Simulation summary

We ran HSE06-D3(BJ)//r2SCAN+rVV10 on the reaction [C2H3O2]* + Ru(tmm)(CO)3 → [C2H3O2]Ru(tmm)(CO)2* + CO (Ru(tmm)(CO)3 = tricarbonyl(trimethylenemethane)ruthenium) at a full inhibitor layer of acetic acid (bound by AcOH + OH* → C2H3O2* + H2O; 6.7 per nm²), less one molecule per cell, on amorphous HfO2 with 6.7 OH per nm² (1.19 nm² cell) (remark: not checked against measurements; an unconfirmed saddle; one patch of a glass that a learned potential made) and found that its energy of the transition state with respect to the separated reactants is 1.20 eV and its reaction barrier from the adsorbed state is 1.76 eV.

When the reaction [C6H4N3]H* + HfCp(NMe2)3 → [C6H4N3]Hf(C5H5)(NMe2)2* + HNMe2 (HfCp(NMe2)3 = (cyclopentadienyl)tris(dimethylamido)hafnium) at a full inhibitor layer of benzotriazole (bound by benzotriazole → C6H5N3*; 2.0 per nm²) on W(110) (clean surface) (1.48 nm² cell) is calculated with r2SCAN+rVV10 (remark: not checked against measurements; a spectator ligand has slipped on or left its metal; from a constrained structure, not a true saddle), the energy of the transition state with respect to the separated reactants is -0.12 eV and the reaction barrier from the adsorbed state is 1.13 eV.

When the reaction O-H* + Mn(EtCp)2 → O-Mn(EtCp)* + EtCpH (first ligand exchange) on α-cristobalite SiO2(101) with 4.9 single silanols per nm² (1.63 nm² cell) is calculated with r2SCAN+rVV10 (remark: this method missed its lab check on barriers; a higher saddle may lie on the way; a spin crossing wasn't calculated; the gas's spin state is unsure), the ETS − E(separated reactants) is -0.68 eV.

When the reaction RuO4 → RuO4* (in which the surface's Si-N bond parts) at a full inhibitor layer of HCOOH (bound by HCOOH + NH2* → CHO2* + NH3; 4.3 per nm²), less one molecule per cell, on amorphous Si3N4 with 4.3 NH2 and 4.3 NH per 100 Å² of surface (1.16 nm² cell) is calculated with r2SCAN+rVV10 (remark: not checked against measurements; a higher saddle may lie on the way; from a constrained structure, not a true saddle; its edge-sharing tetrahedra may be unusually reactive; one patch of a glass that a learned potential made; the slab has a lower form), the energy of the transition state with respect to the separated reactants is 1.80 eV, the reaction barrier from the adsorbed state is 2.47 eV and the shift of the transition-state energy by the inhibitor, inhibited less uninhibited surface, each at its best site is 1.40 eV.

When the reaction [C6H6N]* + WF6 → F* + [C6H6N]WF5 at a full inhibitor layer of aniline (bound by aniline + OH* → C6H6N* + H2O; 4.5 per nm²), less one molecule per cell, on amorphous Al2O3 with 7.2 OH per nm² (1.11 nm² cell) is calculated with r2SCAN+rVV10 (remark: not checked against measurements; from a constrained structure, not a true saddle; one patch of a glass that a learned potential made; the slab has a lower form), the energy of the transition state with respect to the separated reactants is 0.63 eV and the reaction barrier from the adsorbed state is 1.53 eV.

When the reaction HfCp(NMe2)3 → Hf(C5H5)(NMe2)2* + NMe2* (HfCp(NMe2)3 = (cyclopentadienyl)tris(dimethylamido)hafnium) at a full inhibitor layer of diethyl sulfide (bound by Et2S → C2H5S* + C2H5*; 2.5 per nm²) on bare Ru(0001) (1.57 nm² cell) is calculated with r2SCAN+rVV10 (remark: not checked against measurements; from a constrained structure, not a true saddle; the inhibitors move aside, over an unknown barrier), the energy of the transition state with respect to the separated reactants is 1.61 eV, the reaction barrier from the adsorbed state is 2.51 eV and the shift of the transition-state energy by the inhibitor, inhibited less uninhibited surface, each at its best site is 4.09 eV.

We ran optB88-vdW//r2SCAN+rVV10 on the reaction [C5H4N]* + HfCl4 → Cl* + [C5H4N]HfCl3* at a full inhibitor layer of pyridine (bound by pyridine → C5H4N* + ½ H2; 4.7 per nm²), less one molecule per cell, on bare Cu(111) (1.48 nm² cell) (remark: not checked against measurements; from a constrained structure, not a true saddle) and found that its energy of the transition state with respect to the separated reactants is 0.68 eV and its reaction barrier from the adsorbed state is 1.52 eV.